Crystal & System & Theory & Result \\
\hline
third transition state in the aqueous cleavage of the Si-N bond of SiF2-NH in the ring SiF2NH(SiH2NH)2 (a cluster model of silicon nitride) by water (helped by H3PO4) & 3 further explicit waters, etchant at 1 mol/L, associative path; at this point: Si-O forms & ωB97M-V/SMD//B3LYP-D4 & Si-N Wiberg bond order (bond to the leaving group) 0.72; IAO charge on the central Si atom 1.90 e; charge of the departing N atom in the intrinsic atomic orbital basis -1.19 e; Si-O WBO (bond being formed) 0.06 \\
fifth transition state in the aqueous cleavage of the Si-N bond of Si(NH2)3-NHSiH3 (a cluster model of silicon nitride) by water (helped by H3PO4) & 3 further explicit waters, etchant at 1 mol/L, associative path; at this point: Si-N breaks & ωB97M-V/SMD//B3LYP-D4 & Si-N Wiberg bond order (bond to the leaving group) 0.04; IAO charge on the central Si atom 1.82 e; charge of the departing N atom in the intrinsic atomic orbital basis -1.02 e \\
third saddle point on the path by which the OH⁻ anion cleaves the Si–N bond of the silicon nitride model compound Si(OH)$_{3}$-NH$_{2}$ in water & 2 further explicit waters, etchant at 1 mol/L, associative path; at this point: H transfer & ωB97M-V/SMD//B3LYP-D4 & Si-N Wiberg bond order (bond to the leaving group) 0.36; IAO charge on the central Si atom 1.84 e; charge of the departing N atom in the intrinsic atomic orbital basis -0.76 e \\
intermediate in the aqueous cleavage of the Si-N bond of Si(OSiH3)3-NHSiH3 (a cluster model of silicon oxynitride) by two HF & 3 further explicit waters, etchant at 1 mol/L, its parts already together, associative path; at this point: adduct & ωB97M-V/SMD//B3LYP-D4 & Si-N Wiberg bond order (bond to the leaving group) 0.43; IAO charge on the central Si atom 1.88 e; charge of the departing N atom in the intrinsic atomic orbital basis -0.94 e; Wiberg bond order of the new Si–F bond 0.49 \\
third intermediate (INT3) in the aqueous cleavage of the Si-N bond of SiF$_{3}$-NHSi(NH$_{2}$)$_{3}$, a silicon nitride cluster model, by the HF$_{2}$⁻ anion & 3 further explicit waters, etchant at 1 mol/L, associative path; at this point: adduct & ωB97M-V/SMD//B3LYP-D4 & Si-N Wiberg bond order (bond to the leaving group) 0.42; IAO charge on the central Si atom 1.99 e; charge of the departing N atom in the intrinsic atomic orbital basis -0.94 e \\
second intermediate species formed when an aqueous HF$_{2}$⁻ ion breaks the silicon–nitrogen bond of the SiBN model compound SiF$_{3}$-NHBH$_{2}$ & 3 further explicit waters, etchant at 1 mol/L, associative path; at this point: adduct & ωB97M-V/SMD//B3LYP-D4 & Si-N Wiberg bond order (bond to the leaving group) 0.40; IAO charge on the central Si atom 2.08 e; charge of the departing N atom in the intrinsic atomic orbital basis -0.86 e \\
first intermediate in the aqueous cleavage of the Si-N bond of SiF2-NH in the ring SiF2NH(SiH2NH) (a cluster model of silicon nitride) by HF & 3 further explicit waters, etchant at 1 mol/L, associative path; at this point: adduct & ωB97M-V/SMD//B3LYP-D4 & Si-N Wiberg bond order (bond to the leaving group) 0.69; IAO charge on the central Si atom 1.91 e; charge of the departing N atom in the intrinsic atomic orbital basis -1.18 e \\
TS-4 in the NH$_{3}$-assisted hydrolysis of silicon nitride in water, modelled as Si-N bond cleavage in the Si(NHSiH$_{3}$)F$_{2}$-NHSiH$_{3}$ cluster & 3 further explicit waters, etchant at 1 mol/L, associative path; at this point: Si-N breaks & ωB97M-V/SMD//B3LYP-D4 & Si-N Wiberg bond order (bond to the leaving group) 0.23; IAO charge on the central Si atom 1.88 e; charge of the departing N atom in the intrinsic atomic orbital basis -0.96 e \\